Calculated properties

TASK predicts that Ga on Hf's site near the interface of amorphous HfO2 on amorphous InGaZnO4 (2.0 Å into the amorphous HfO2 from interface 2, at a site bonded to 6 O) (remark: one site in one model; one charge is only metastable; the glass itself may hold the carrier; the same calculation in HSE06 missed its lab check) has a transition level above valence band of amorphous InGaZnO4 (0/-1) of 0.00 eV.

HISS gives an O vacancy with added NH near the interface of amorphous SiO2 on amorphous InGaZnO4 (model 2) (1.3 Å into the amorphous InGaZnO4 from interface 2) (remark: one site in one model; the passivant doesn't stay bonded at the defect; the defect moves or rebonds away from this site; includes a wider rearrangement of the stack; an unsure charge correction; the same calculation in HSE06 missed its lab check) a transition level above valence band of amorphous InGaZnO4 (+6/+5) of 1.80 eV.

HSE gives Fe on Ga's site near the interface of amorphous Al2O3 on amorphous InGaZnO4 (0.4 Å into the amorphous InGaZnO4 from interface 2, at a site bonded to 5 O) (remark: one site in one model) a transition level above valence band of amorphous InGaZnO4 (+1/0) of 1.14 eV, a transition level below conduction band of amorphous InGaZnO4 (+1/0) of 1.49 eV, a transition level above valence band of amorphous Al2O3 (+1/0) of 1.01 eV and a transition level below conduction band of amorphous Al2O3 (+1/0) of 4.43 eV.